Calculated properties

Calculations on the reaction Hf(CH3O)(MeCp)2(CH3)(NH)* → Hf(CH3O)(MeCp)2(CH3)* + NH* on Hf/N-terminated HfN(100) with rev-vdW-DF2 yield a breaking Hf-N bond distance at the TS of 3.54 Å, a modulus of the imaginary harmonic frequency of the transition structure on a rigid slab of 45 cm^-1, a Q$_{ads}$^TS (Bader, net) of -1.54 e and a ΔZPE‡ (forward) of -0.04 eV.